DFT results

α-cristobalite SiO2(101) surface with 4.9 single silanol groups per nm², band of the bend of OH bonded to Si (mixed with the Si-O stretch of OH bonded to Si; motion of the slab's own bonds; the lower in wavenumber of 2 such; one mode per cell) at the reacting site before the step O-SiMe3* + BCl3 → O-BCl2* + SiMe3Cl (earlier: SiMe3(NMe2) binds at O-H and loses NMe2 as HNMe2), supercell cross-section 1.6 nm² by DFT-PBEsol (remark: not checked against measurements) → infrared intensity I⊥ (per cell, field perpendicular to the surface plane) 4.7 km/mol